At the PBEsol level, Ag substituting for Ru (site 1 of 3) in Ru3Rh2Co7 in P3m1 (16.7% Ag) shows a lattice constant a of 2.606 Å, a lattice constant c of 24.48 Å, a mean distance from the doped site to its 12 nearest neighbours of 2.670 Å and a change in volume per atom of 1.432 %.

According to vdW-DF3-opt2, CaSc₂Zr₃N₆ in P-1 has a density of states within about 0.4 eV of the Fermi level of 0.206 states/eV per atom.